DFT results

Q: What does unimolecular rate theory on ωB97M(2)//PBE0-D3(BJ) give for gaseous CH3N(CH3)CH2C(CH3)O (10 Pa in 100 Pa of N2) (remark: the same calculation in ωB97M-V missed its lab check on main-group rates; faster routes may be missing)?
A: The lg(k<sub>upper</sub> / s⁻¹) at 100 °C, one-step unimolecular decomposition, sum over channels is -23.0, the lg(k<sub>upper</sub> / s⁻¹) at 200 °C, one-step unimolecular decomposition, sum over channels is -13.8, the lg(k<sub>upper</sub> / s⁻¹) at 300 °C, one-step unimolecular decomposition, sum over channels is -7.8, the lg(k<sub>upper</sub> / s⁻¹) at 400 °C, one-step unimolecular decomposition, sum over channels is -3.6 and the lower bound on the temperature at which the total one-step unimolecular decomposition rate reaches 0.01 s⁻¹ is 450 °C.